{"compound": "monoclinic MgAg2SiSSe3", "space_group": "Cm", "method": "OFR2", "E_form [eV/atom]": -0.56}
{"compound": "HfTiS2Se2", "space_group": "P-3m1", "method": "LDA", "remark": "doubtful: it includes the strain energy of another functional's geometry", "E_form [eV/atom]": -1.34}
{"compound": "orthorhombic BaPbZr2O6", "space_group": "Amm2", "method": "WC", "E_form [eV/atom]": -3.07}
{"compound": "monoclinic Ag5Ga3", "space_group": "C2/m", "method": "HSE06", "E_form [eV/atom]": 0.00}
{"compound": "tetragonal Pt5Al", "space_group": "P4/mmm", "method": "PET-OMat-S (machine-learned potential)", "E_form [eV/atom]": -0.41}
{"compound": "trigonal ScCu3P2", "space_group": "P-3m1", "method": "r2SCAN+rVV10+SOC", "E_form [eV/atom]": -0.58}
{"compound": "monoclinic ordered Ta0.25Nb0.75PtSi", "space_group": "Pm", "method": "LDA", "remark": "doubtful: it includes the strain energy of another functional's geometry", "E_form [eV/atom]": -0.83}
{"compound": "trigonal SrRu2S6", "space_group": "P-31m", "method": "AM05", "E_form [eV/atom]": -0.52}
{"compound": "orthorhombic Ni5B2", "space_group": "Cmmm", "method": "SevenNet-0 (machine-learned potential)", "E_form [eV/atom]": -0.16}
{"compound": "Rb2AgLuF6", "space_group": "Fm-3m", "method": "r2SCAN", "E_form [eV/atom]": -3.18}
{"compound": "trigonal WMo2S2Te4", "space_group": "P3m1", "method": "vdW-DF-cx", "remark": "doubtful: it includes the strain energy of another functional's geometry", "E_form [eV/atom]": -0.39}
{"compound": "trigonal Li2NaTa3O9", "space_group": "P-3m1", "method": "MACE-MPA-0 (machine-learned potential)", "E_form [eV/atom]": -2.77}